At the r2SCAN level, B4 Mn1 V1 W2 (space group Pmm2) shows a D_calc of 11.15 g/cm³, an E_compound − E_competing phases of 18 meV per atom, an atomization energy per atom of 6.63 eV/atom and a N(EF) of 0.33 per eV per atom.
At the r2SCAN level, the (112) surface plane of C3 Ce3 Fe1 (space group Cmcm) shows an electron work function of 2.4 eV.
At the r2SCAN+rVV10 level, the (132) surface plane of Pt2 Sc1 Si1 (space group Cmcm) shows an electron work function of 4.2 eV.
At the r2SCAN+rVV10 level, Sc5NS4 (space group Immm) shows a D_calc of 3.75 g/cm³, an E_compound − E_competing phases of 95 meV per atom, an atomization energy per atom of 5.91 eV/atom and a N(EF) of 0.50 per eV per atom.